Formula & System & Method & Remark & Bader atomic charge q(Ti) in the electronic ground state [e] & Bader charge of Ti with the core hole (hole charge included) [e] \\
\hline
bare C54-phase TiSi$_{2}$(001) & surface Ti atom (bonded to H and 8 Si, and to C and Ru of the adsorbate; level with the adsorbate-free surface's top heavy atom; one of 2 alike) beside intact adsorbed RuCp2, surface concentration Γ = 0.64 nm⁻² & r²SCAN on r²SCAN+rVV10 geometries & the thin slab distorts; the surface is metastable, as it has a lower form; partly dissociated, with a bond stretched by over 18% & 1.27 & 0.86 \\